DFT results

an adlayer of atomic Ta on Si-terminated TaSi2(10-12), 1.53 nm² cell | r2SCAN+rVV10//rev-vdW-DF2 (remark: not checked against measurements; lies above a mixture of thinner and denser layers in rev-vdW-DF2) | integral formation energy per adsorbate at 2.0 nm⁻², Ta(s) reference: 0.73 eV
gas-phase electron-impact dissociative ionization Mo(C2H4)(CO)4 + e⁻ → C2H4⁺ + Mo(CO)4 + 2e⁻ | PBE0-D3(BJ)//ωB97X-D3(BJ) (remark: not checked against measurements) | 0 K thermochemical limit for the reaction: 11.57 eV
amorphous InGaZnO4 of low density (4.75 g/cm³), O atom (bonded to 2 Ga and 1 Zn; 2.64 Å from the defect) at an O vacancy (charge +2; the missing O was bonded to 1 In, 1 Ga and 1 Zn; nearest metals Zn at 1.9 Å, In at 2.2 Å, Ga at 2.5 Å, Ga at 3.2 Å and Ga at 3.3 Å) | r²SCAN (remark: such values missed their lab check; a learned potential made the glass) | ¹⁷O QCC (C_Q): 5.45 MHz | EFG asymmetry parameter η: 0.11
orthorhombic Hf0.5Zr0.5O2 between TiN(111) electrodes, added Al atom (bonded to 2 N at 1.98 to 2.29 Å, 2 Ti at 2.98 to 3.10 Å and 2 Zr at 2.99 to 3.12 Å; in the electrode's outer plane that the polarization points towards) at Al on Ti's site (in the electrode's outer plane that the polarization points towards) in a stack | LAK ΔSCF on r2SCAN geometries (remark: atoms' shifts narrowly missed their lab check; one small model of the interface; includes a wider rearrangement of the stack; atoms move off their sites; the stack's own moments are left out; the oxide's binding energies are probably too high) | EB(Al 2p) relative to EF, calibrated to one measured peak: 73.28 eV